Simulation summary

NiGeO3 (R32) (R32 order with 75% unlike pairs) was studied in Hartree-Fock, where its calculated band gap equals 13.44 eV.

C26H10F4S4 (P21/c, monoclinic) (at 1 GPa) was studied in DFT-LDA, where its calculated direct band gap equals 2.016 eV.

Within MS2, Hf3Pt2NiAl3 (P-62m) (+2.4% uniaxial strain along [0001], other dimensions held) is found to have a DOS near EF (about ±0.2 eV) of 0.380 states/eV per atom.

Co3Ga (Cmcm, orthorhombic) (on the lattice of Co3Si) was studied in DFT (PBEsol), where its DOS near EF (about ±0.2 eV) equals 0.946 states/eV per atom, its spin polarisation near the Fermi level equals -48.05 %, its shear modulus (VRH average) equals 77.24 GPa, its Young's modulus E in the Hill approximation equals 212.1 GPa, its highest spin moment of any atom equals 1.520 μB and its Voigt-Reuss-Hill Poisson ratio ν_VRH equals 0.373.